Computed values

According to PET-MAD-S 1.6 (machine-learned potential), Zn$_{2}$SnGeO$_{6}$ in C2/m (ε = +2% along [001], all other strain components zero) has an energy difference ΔE with respect to the unstrained lattice of 3.582 meV/atom and a uniaxial stress (tension positive) of 4.956 GPa.
At the PET-MAD-S 1.6 (machine-learned potential) level, the titanium niobium aluminum carbide TiNbAlC in P$\bar{6}$m2 (uniaxially strained by +3% along [0001]) shows an energy difference ΔE with respect to the unstrained lattice of 8.118 meV/atom and a uniaxial stress (tension positive) of 6.199 GPa.
According to RPBE, rock-salt LaP (+1.2% isotropic strain within the (001) plane) has an energy difference ΔE with respect to the unstrained lattice of 3.990 meV/atom and a mean in-plane normal stress in the tension-positive convention of 1.816 GPa.
According to MACE-MPA-0 (machine-learned potential), Ru$_{2}$GeSi in Pmn2$_{1}$ (+1% isotropic strain within the (001) plane) has an energy difference ΔE with respect to the unstrained lattice of 2.708 meV/atom and a mean in-plane normal stress in the tension-positive convention of 2.980 GPa.